reaction Ir(CH2CHCHCH2)(Cp)* → Ir(CH2CHCHCH2)* + (Cp)* on Ir(111) precovered with 5.6 CO per nm², 1.61 nm² cell by rev-vdW-DF2 (remark: the saddle is mainly another motion than the bond's breaking) → Ir-C distance in the transition state (breaking bond) 2.19 Å, magnitude of the transition state's imaginary frequency (rigid slab) 40 cm-1, net Bader charge on the adsorbate in the transition state 0.33 e, zero-point correction to the forward barrier -0.10 eV